{"compound": "antipolar o-HfO₂ (100) film (Pbca, freestanding, 6 cation layers thick)", "system": "indexed with a = 10.0 Å, b = 5.2 Å, c = 5.0 Å, 1 × (O → NH) per 26 Å² on each surface", "method": "HSE06 on r2SCAN+rVV10 geometries", "remark": "not checked against measurements; sensitive to the arrangement of H; the k-mesh can miss a band edge", "ionization energy averaged over both surfaces [eV]": 6.32, "electron affinity averaged over both surfaces [eV]": 2.09, "computed bandgap energy (counting any surface states) [eV]": 4.22}